Simulation summary

compound	space group	theory	result
RuZnGe4	I4/mcm	r2SCAN meta-GGA	field gradient Vzz (Zn) -8.41 ×10²¹ V/m²; field gradient's asymmetry (Zn) 0.00; quadrupole coupling size (Zn) 24.8 MHz; highest NQR line (Zn) 7.44 MHz; field gradient Vzz (Ge) 4.84 ×10²¹ V/m²; field gradient's asymmetry (Ge) 0.67
Rb2MgZn3F12	R-3m	r2SCAN meta-GGA	field gradient Vzz (Rb) 0.04 ×10²¹ V/m²; field gradient's asymmetry (Rb) 0.00; quadrupole coupling size (Rb) 0.136 MHz; highest NQR line (Rb) 0.068 MHz; field gradient Vzz (Mg) 0.61 ×10²¹ V/m²; field gradient's asymmetry (Mg) 0.00
Mg2ScTa3N6	C2/m	r2SCAN meta-GGA	field gradient Vzz (Mg) -0.07 ×10²¹ V/m²; field gradient's asymmetry (Mg) 0.39; quadrupole coupling size (Mg) 0.331 MHz; highest NQR line (Mg) 0.097 MHz; field gradient Vzz (Sc) 0.73 ×10²¹ V/m²; field gradient's asymmetry (Sc) 0.57
Tl3InU2Se6	C2/m	r2SCAN+rVV10	field gradient Vzz (In) 4.04 ×10²¹ V/m²; field gradient's asymmetry (In) 0.34; quadrupole coupling size (In) 75.5 MHz; highest NQR line (In) 12.5 MHz
Y2FeAlO6	P21/c	r2SCAN+U	field gradient Vzz (Y) -7.31 ×10²¹ V/m²; field gradient's asymmetry (Y) 0.12; field gradient Vzz (Fe) 1.30 ×10²¹ V/m²; field gradient's asymmetry (Fe) 0.77; field gradient Vzz (Al) 0.55 ×10²¹ V/m²; field gradient's asymmetry (Al) 0.36
Sc5GaSn3	P63/mcm	r2SCAN meta-GGA	field gradient Vzz (Ga) 1.82 ×10²¹ V/m²; field gradient's asymmetry (Ga) 0.00; quadrupole coupling size (Ga) 7.52 MHz; highest NQR line (Ga) 3.76 MHz; field gradient Vzz (Sn) 10.0 ×10²¹ V/m²; field gradient's asymmetry (Sn) 0.76
C7H12Cl2O	P-1	r2SCAN+rVV10	field gradient Vzz (O) -17.8 ×10²¹ V/m²; field gradient's asymmetry (O) 0.27; quadrupole coupling size (O) 11.0 MHz; highest NQR line (O) 3.26 MHz
Ca2MgZnBi4	I-4m2	r2SCAN+rVV10	field gradient Vzz (Ca) 0.38 ×10²¹ V/m²; field gradient's asymmetry (Ca) 0.03; quadrupole coupling size (Ca) 0.377 MHz; highest NQR line (Ca) 0.081 MHz; field gradient Vzz (Mg) -0.33 ×10²¹ V/m²; field gradient's asymmetry (Mg) 0.00
Ag6AuIn	P4/mmm	r2SCAN meta-GGA	field gradient Vzz (In) -0.38 ×10²¹ V/m²; field gradient's asymmetry (In) 0.00; quadrupole coupling size (In) 7.16 MHz; highest NQR line (In) 1.19 MHz
Na3Mn2Cl8	C2/m	r2SCAN+U+rVV10	field gradient Vzz (Mn) -1.53 ×10²¹ V/m²; field gradient's asymmetry (Mn) 0.60; quadrupole coupling size (Mn) 12.2 MHz; highest NQR line (Mn) 3.45 MHz
SrAg3Ga2	C2/m	r2SCAN meta-GGA	field gradient Vzz (Sr) 1.59 ×10²¹ V/m²; field gradient's asymmetry (Sr) 0.48; quadrupole coupling size (Sr) 11.7 MHz; highest NQR line (Sr) 1.91 MHz
BaCuZnSi2	I-4m2	r2SCAN meta-GGA	field gradient Vzz (Si) 1.84 ×10²¹ V/m²; field gradient's asymmetry (Si) 0.34
TaNi2Cu	I4/mmm	r2SCAN meta-GGA	field gradient Vzz (Ta) 9.25 ×10²¹ V/m²; field gradient's asymmetry (Ta) 0.00; quadrupole coupling size (Ta) 709 MHz; highest NQR line (Ta) 152 MHz; field gradient Vzz (Ni) -4.18 ×10²¹ V/m²; field gradient's asymmetry (Ni) 0.00
CsGdZnTeSe2	Cmcm	r2SCAN+rVV10	field gradient Vzz (Cs) -3.72 ×10²¹ V/m²; field gradient's asymmetry (Cs) 0.74; quadrupole coupling size (Cs) 0.308 MHz; highest NQR line (Cs) 0.062 MHz; field gradient Vzz (Gd) 9.87 ×10²¹ V/m²; field gradient's asymmetry (Gd) 0.43
FrCuPaS3	Cmcm	r2SCAN+rVV10	field gradient Vzz (Fr) 17.4 ×10²¹ V/m²; field gradient's asymmetry (Fr) 0.84; field gradient Vzz (Cu) 0.64 ×10²¹ V/m²; field gradient's asymmetry (Cu) 0.79; quadrupole coupling size (Cu) 3.40 MHz; highest NQR line (Cu) 1.87 MHz
Rb2Ag2PuTe4	C2/m	r2SCAN+rVV10	field gradient Vzz (Rb) -1.40 ×10²¹ V/m²; field gradient's asymmetry (Rb) 0.03; quadrupole coupling size (Rb) 4.53 MHz; highest NQR line (Rb) 2.26 MHz; field gradient Vzz (Ag) -0.47 ×10²¹ V/m²; field gradient's asymmetry (Ag) 0.97